Within MACE-MPA-0+D3(BJ) (machine-learned potential), Cs2SrV4O12 (cesium strontium vanadium oxide) in P4/mmm (+1.5% uniaxial strain along [001]) is found to have an E_strain of 0.813 meV atom⁻¹ and a uniaxial stress (tension positive) of 0.890 GPa.
Within HSE06@PBE, intermetallic K4AgAuBi2 in C2/m (+1% biaxial strain in the (100) plane, other dimensions held) is found to have a calculated bandgap energy of 1.36 eV.
Within GGA-PBE, ZrTaGe2 in Pmmm is found to have a N(E) within ~0.2 eV of EF of 0.517 states/eV per atom and an average Fermi velocity of 5.771 10⁵ m/s.
AgPdVF6 (silver palladium vanadium fluoride) in P31c was studied in PBE+U, where its magnetic moment per atom equals 0.00 μB per atom.
Within HSE06@PBE, H2CdGeO4 in Pm is found to have a calculated smallest valence-to-conduction band gap at the same k-point of 3.240 eV.
Sn2AlBiO6 (tin aluminum bismuth oxide) in Fm-3m was studied in GGA-PBEsol, where its N(E) within ~0.2 eV of EF equals 0.034 states/eV per atom.
Within r²SCAN, PbSc2B2O7 in R32 is found to have a V/N of 16.8 Å³ per atom.
ScPb2TaO6 in Amm2 was studied in GGA-PBE, where its density ρ equals 8.601 g/cm^3, its mean nearest-neighbour (NN) spacing equals 2.053 Å, its unit-cell edge length a equals 8.170 Å, its length of lattice vector b equals 5.847 Å, its lattice parameter c equals 5.951 Å and its Ta-site bond length averaged over the 4 nearest neighbours equals 1.932 Å.
Within GGA-PBE, Al4PAs3 in Cm (Cm order with 46% unlike pairs) is found to have a V/N of 22.8 Å³ per atom.
Within GW (G0W0@PBE), ScBi2AlO6 (scandium bismuth aluminum oxide) in R3 (+3% biaxial strain in the (0001) plane) is found to have a calculated smallest valence-to-conduction band gap at the same k-point of 3.974 eV.
Within r2SCAN+rVV10, B2 TiCo is found to have a N(E) within ~0.2 eV of EF of 0.614 states/eV per atom, an average Fermi velocity of 4.126 10⁵ m/s and a maximum local spin moment of 1.363 Bohr magnetons.
Within GGA-PBE, V5Pd9P7 (vanadium palladium phosphide) in Amm2 is found to have a maximum local spin moment of 1.420 Bohr magnetons.
MgHg4Te5 (magnesium mercury telluride) in I-4m2 was studied in GGA-PBEsol, where its unit-cell edge length a equals 4.620 Å, its lattice parameter c equals 32.22 Å, its density ρ equals 7.074 g/cm^3 and its mean nearest-neighbour (NN) spacing equals 2.812 Å.
W2GeSi3 in I41md (+2% uniaxial strain along [001]) was studied in GGA-PBEsol, where its N(E) within ~0.4 eV of EF equals 0.178 states/eV per atom.
Within HSE06@PBE, Pb2Hg3Zn3S8 (lead mercury zinc sulfide) in P3m1 is found to have a calculated smallest valence-to-conduction band gap at the same k-point of 0.939 eV.
Within rSCAN, ScSb3SeTe5 in Cm (remark: doubtful: it includes the strain energy of another functional's geometry) is found to have a formation energy per atom of -0.38 eV atom⁻¹.